ClGdHf<sub>3</sub>O<sub>23</sub>Ti<sub>8</sub> (P1)
functional: r2SCAN
E<sub>f</sub>: -3.4 eV per atom

GaGeMn (P4/nmm)
functional: r2SCAN
ρ: 6.73 g/cm³
E<sub>compound</sub> − E<sub>competing</sub> phases: 38 meV per atom
cohesive energy of the solid: 3.43 eV per atom
density of states at the Fermi energy: 0.43 per eV per atom